Q: What does r2SCAN+rVV10 give for Zr substituting for Bi in tetradymite-type Bi2Te2Se (R-3m) (1 in 14) (remark: doubtful: it includes the strain energy of another functional's geometry)?
A: The energy of substitution is -1.9 eV.

Q: What does PET-OMAD-S (machine-learned potential) give for Br substituting for Se in Sc5Se4 (I4/m) (1 in 12)?
A: The energy of substitution is 1.2 eV.

Task: estimate the PET-MAD-S 1.6 (machine-learned potential) result for Zn at the Pd position (ZnPd) in Nb1 Pd1 Rh2 (P4/mmm, tetragonal) (site fraction 1/8).
Answer: energy of substitution 0.0 eV

Q: What does PBEsol give for O substituting for N in Hf2Zr2CN (Cmmm) (1 in 4)?
A: The energy of substitution is -1.6 eV.

Task: estimate the r2SCAN result for Cr at the Fe position (CrFe) (site 2 of 5) in B4 Co1 Fe7 (Amm2, orthorhombic) (site fraction 1/21).
Answer: energy of substitution 0.5 eV

Q: What does MACE-MPA-0 (machine-learned potential) give for Te at the Nb position (TeNb) in Ba2 La1 Nb1 O6 (C2/m, monoclinic) (site fraction 1/4)?
A: The energy of substitution is 5.4 eV.

Q: What does r2SCAN give for Si at the Al position (SiAl) (3-fold site) in Al3 Pd1 (P21/m, monoclinic) (site fraction 1/36)?
A: The energy of substitution is 1.3 eV.

Q: What does SOGGA11 give for Ta substituting for Ti (site 1 of 3) in HfTi3C2As2 (P3m1) (1 in 12)?
A: The energy of substitution is 0.2 eV.

Q: What does MACE-MPA-0 (machine-learned potential) give for Sn at the Sb position (SnSb) (next to 1 Au, 2 Pt and 1 Sb) in Au1 Pt3 Sb8 (R-3, rhombohedral) (site fraction 1/16)?
A: The energy of substitution is 0.0 eV.

Q: What does HSE06 give for Ca at the Ba position (CaBa) in Ba1 Bi3 Ti1 (P63/mmc, hexagonal) (site fraction 1/6) (remark: doubtful: it includes the strain energy of another functional's geometry)?
A: The energy of substitution is 1.2 eV.

Task: estimate the PBEsol result for O at the N position (ON) (site 5 of 6) in Hf1 N6 Nb1 Zr4 (P3m1, trigonal) (site fraction 1/18).
Answer: energy of substitution -1.3 eV

Task: estimate the PET-OMat-S (machine-learned potential) result for C at the B position (CB) (next to 2 As and 2 Sb) in As2 B5 P2 Sb1 (Imm2, orthorhombic) (site fraction 1/25).
Answer: energy of substitution 1.7 eV